Compound  Space group  System  Method  Remark  Result  measured
ordered Mg0.5Zn0.5O  P3m1  +1.6% biaxial strain in the (0001) plane  GLLB-SC  -  computed band gap 3.83 eV  Mg0.5Zn0.5O (alloy): band gap = 4.5 eV (film, metastable solid solution)
rutile-type silicon(IV) oxide  -  -  DFT-PBE  -  energy relative to the C2221 structure 197.0 meV/atom  -
ScInN2  P3m1  on the lattice of ScGaN2  DFT-PBE  without LO-TO splitting  top optical phonon 650 cm⁻¹  -
ditantalum pentoxide  Cmmm  +1.5% biaxial strain in the (001) plane  DFT-PBE  -  energy relative to the unstrained cell 10.06 meV/atom; mean in-plane stress, positive in tension 7.667 GPa  -